Simulation summary

LDA run on monoclinic C4Te6 (No. 14), at 4 GPa finished: volume per atom = 21.3 A^3/atom
PBEsol run on cubic MgFe3O4 (magnesium iron oxide) (No. 221), 120° magnetic order (remark: doubtful) finished: total energy with respect to the ferromagnetically initialised state = 157.8 meV per Fe atom
PBEsol run on tetragonal intermetallic CrAl3 (No. 139) finished: DOS within ~0.4 eV of E_F = 0.464 states/eV per atom, shear modulus (VRH average) = 89.17 GPa, aggregate Young's modulus Y (VRH) = 213.2 GPa, largest on-site spin moment = 1.798 Bohr magnetons, polycrystalline Poisson's ratio ν (Hill average) = 0.196, longitudinal sound velocity v_l (polycrystalline) = 7.769 km/s
r2SCAN run on tetragonal intermetallic CaCo2Sn2 (No. 139) finished: volume per atom = 19.7 A^3/atom
PBEsol run on monoclinic AuCrS2 (gold chromium sulfide) (No. 13) (remark: not the ground state) finished: bulk modulus B_0 = 91 GPa
PBEsol run on tetragonal SrPbSn2O6 (strontium lead tin oxide) (No. 121) finished: harmonic average of the effective mass of holes over crystal directions = 1.342 mₑ, median of the energy distribution of optical transitions = 6.673 eV
PBEsol run on rhombohedral ordered Ga0.625Al0.375As (No. 160) finished: volume per atom = 22.8 A^3/atom
B1WC run on monoclinic FePSe (No. 14), uniaxial strain ε = -0.75% along [001] finished: calculated bandgap = 1.27 eV
Stillinger-Weber (force field) run on rhombohedral Zn3HgSTe3 (No. 160) finished: lowest ω_opt(Γ) (< 0 if imaginary) = 35.21 1/cm
MACE-MPA-0 (machine-learned potential) run on rhombohedral Cs3K2AgSb2 (cesium potassium silver antimonide) (No. 166) finished: volume per atom = 42.3 A^3/atom
r2SCAN run on Li2CdGeSe2Te2 (Ama2) finished: crystallographic density D_x = 4.460 g/cc, average nearest-neighbor distance ⟨d_NN⟩ = 2.537 Å, cell parameter a = 8.490 Å, lattice parameter b = 8.727 Å, unit-cell edge length c = 12.30 Å
TASK run on YTaN2O (P4mm), at 10 GPa finished: m_e* = 0.24 mₑ
r2SCAN run on orthorhombic intermetallic CoAgInBi (No. 31) finished: cell parameter a = 3.318 Å, lattice parameter b = 7.104 Å, unit-cell edge length c = 6.954 Å, crystallographic density D_x = 9.941 g/cc, average nearest-neighbor distance ⟨d_NN⟩ = 2.663 Å, shortest In nearest-neighbour distance = 2.638 Å
r2SCAN run on orthorhombic Cs2PbTe2 (cesium lead telluride) (No. 72) finished: volume per atom = 51.6 A^3/atom
r2SCAN run on tetragonal GdSnO (gadolinium tin oxide) (No. 129) finished: formation enthalpy = -2.31 eV per atom
MACE-MPA-0 (machine-learned potential) run on orthorhombic HgZnSn2Sb4 (mercury zinc tin antimonide) (No. 40) finished: formation enthalpy = 0.01 eV per atom
r2SCAN+rVV10 run on V6OsCo (Pm-3) finished: DOS within ~0.2 eV of E_F = 0.754 states/eV per atom
LDA run on orthorhombic SrYAgSe3 (strontium yttrium silver selenide) (No. 63) finished: calculated lowest direct bandgap = 1.566 eV
HSE06 run on orthorhombic TiVO4 (titanium vanadium oxide) (No. 26), in the unit cell of NbVO4 finished: largest on-site spin moment = 0.838 Bohr magnetons
HSE06+D3 run on orthorhombic AuS2Cl (No. 20) (remark: doubtful: two programs disagree under rev-vdW-DF2) finished: unit-cell edge length c = 4.492 Å
PBEsol run on VMo5ZrN7 (R3m) finished: volume per atom = 10.1 A^3/atom
MACE-MPA-0 (machine-learned potential) run on cubic KTaO3 (potassium tantalum oxide) (No. 221), (110) biaxial strain, ε = +2% finished: strain energy = 11.04 meV/atom, mean in-plane normal stress in the tension-positive convention = 6.578 GPa
HSE06+D3(BJ) run on MgSn3O4 (I4mm) finished: m_e* = 0.32 mₑ
r2SCAN run on rhombohedral intermetallic Cu2NiSn (No. 160) finished: DOS within ~0.2 eV of E_F = 0.402 states/eV per atom
HSE12 run on tetragonal intermetallic Ta2Re (No. 139) finished: bulk modulus B_0 = 273 GPa
r2SCAN+rVV10 run on monoclinic ordered MoTe1.75Se0.25 (No. 8), (100) biaxial strain, ε = -1.2% (remark: doubtful) finished: harmonic average of the effective mass of holes over crystal directions = 0.801 mₑ
r2SCAN+D3(BJ) run on anorpiment (As2S3) (P-1) finished: lowest photon energy hν with α ≥ 10 μm⁻¹ = 2.779 eV, R(589 nm) = 25.02 %, real part of the complex refractive index at 589 nm = 3.002, imaginary refractive index (589 nm) = 0.001, real part of the complex refractive index at 193 nm = 1.923, imaginary refractive index (193 nm) = 1.893; vs observed: As2S3 (amorphous): refractive index = 2.412 (at 3800 nm)
SevenNet-l3i5 (machine-learned potential) run on orthorhombic intermetallic NbPd2 (No. 71) finished: volume per atom = 16.1 A^3/atom
PBEsol run on trigonal Na2BePbP2 (sodium beryllium lead phosphide) (No. 156), (0001) biaxial strain, ε = -3% finished: volume per atom = 20.6 A^3/atom
PET-OMat-S (machine-learned potential) run on monoclinic ordered Cd0.75Hg0.25Te (No. 7) finished: volume per atom = 36.5 A^3/atom
PBEsol run on Cd4BeS5 (R3m) finished: harmonic average of the effective mass of holes over crystal directions = 0.361 mₑ
PBEsol run on tetragonal CrO (chromium monoxide) (No. 131) (remark: not the ground state) finished: magnetization M = 1.57 μB/atom